{"compound": "baddeleyite-type HfO2", "system": "Sn–vacancy defect pair (Sn_Hf–V_O), charge -1, spin 1/2, on the O site with 3 Hf at a mean 2.08 Å, about C1 symmetry, nucleus: O with 3 Hf at 2.07 to 2.15 Å, 2.89 Å from the atom with the most spin", "method": "HSE06 hybrid DFT", "¹⁷O HFC principal value A_ii (lowest in magnitude) [MHz]": -20.2, "¹⁷O principal hyperfine coupling constant (middle by magnitude) [MHz]": -20.3, "largest-magnitude principal value of the ¹⁷O hyperfine tensor [MHz]": -28.1, "core-polarisation term of the isotropic ¹⁷O HFCC [MHz]": 1.64}
{"compound": "low quartz (O2Si)", "system": "P substituting for O (P_O), charge +1, spin 1, about C1 symmetry, nucleus: O with 2 Si at 1.60 to 1.63 Å, 3.02 Å from the atom with the most spin", "method": "HSE06 hybrid DFT", "remark": "the ground state is unsure", "¹⁷O HFC principal value A_ii (lowest in magnitude) [MHz]": -7.79, "¹⁷O principal hyperfine coupling constant (middle by magnitude) [MHz]": -8.33, "largest-magnitude principal value of the ¹⁷O hyperfine tensor [MHz]": -16.6, "core-polarisation term of the isotropic ¹⁷O HFCC [MHz]": 2.19}
{"compound": "monoclinic GaInO4Zn", "space_group": "P2/m", "system": "Co substituting for Ga (Co_Ga), Ga and Zn ordered in rows, charge +1, spin 3/2, about Cs symmetry, nucleus: O with 1 Co at 1.84 Å and 3 In at 2.31 to 2.32 Å, 1.84 Å from the atom with the most spin", "method": "HSE06 hybrid DFT", "remark": "the ground state is unsure", "¹⁷O HFC principal value A_ii (lowest in magnitude) [MHz]": 8.57, "¹⁷O principal hyperfine coupling constant (middle by magnitude) [MHz]": -9.29, "largest-magnitude principal value of the ¹⁷O hyperfine tensor [MHz]": -17.4, "core-polarisation term of the isotropic ¹⁷O HFCC [MHz]": -2.65}
{"compound": "θ-Al2O3", "system": "Al vacancy (V_Al), charge -2, spin 1/2, on the Al site with 4 O at a mean 1.77 Å, about Cs symmetry, nucleus: O with 4 Al at 1.80 to 2.07 Å, 2.62 Å from the atom with the most spin, mean of 2 alike", "method": "HSE06 hybrid DFT", "¹⁷O HFC principal value A_ii (lowest in magnitude) [MHz]": -1.19, "¹⁷O principal hyperfine coupling constant (middle by magnitude) [MHz]": -1.24, "largest-magnitude principal value of the ¹⁷O hyperfine tensor [MHz]": -18.7, "core-polarisation term of the isotropic ¹⁷O HFCC [MHz]": 4.48}
{"compound": "β-Ga2O3", "space_group": "C2/m", "system": "Mg on Ga's site next to a vacancy of O, charge 0, spin 1/2, on the O site with 3 Ga at a mean 1.91 Å and the Ga site with 6 O at a mean 2.00 Å, about C1 symmetry, nucleus: O with 3 Ga at 1.84 to 1.95 Å, 1.84 Å from the atom with the most spin", "method": "HSE06 hybrid DFT", "remark": "this charge is never the stable one", "¹⁷O HFC principal value A_ii (lowest in magnitude) [MHz]": -37.9, "¹⁷O principal hyperfine coupling constant (middle by magnitude) [MHz]": -38.5, "largest-magnitude principal value of the ¹⁷O hyperfine tensor [MHz]": -68.8, "core-polarisation term of the isotropic ¹⁷O HFCC [MHz]": 7.55}
{"compound": "OZn", "system": "Al–vacancy defect pair (Al_Zn–V_Zn), charge +1, spin 1, about Cs symmetry, nucleus: O with 3 Zn at 1.89 to 1.91 Å, 3.47 Å from the atom with the most spin", "method": "HSE06 hybrid DFT", "¹⁷O HFC principal value A_ii (lowest in magnitude) [MHz]": -0.43, "¹⁷O principal hyperfine coupling constant (middle by magnitude) [MHz]": -1.33, "largest-magnitude principal value of the ¹⁷O hyperfine tensor [MHz]": -12.0, "core-polarisation term of the isotropic ¹⁷O HFCC [MHz]": 3.49}
{"compound": "m-O2Zr", "system": "Zr self-interstitial (Zr_i), charge -1, spin 1/2, about C1 symmetry, nucleus: O with 5 Zr at 2.12 to 2.34 Å, 4.71 Å from the atom with the most spin", "method": "HSE06 hybrid DFT", "¹⁷O HFC principal value A_ii (lowest in magnitude) [MHz]": -12.9, "¹⁷O principal hyperfine coupling constant (middle by magnitude) [MHz]": -13.4, "largest-magnitude principal value of the ¹⁷O hyperfine tensor [MHz]": -17.1, "core-polarisation term of the isotropic ¹⁷O HFCC [MHz]": 0.46}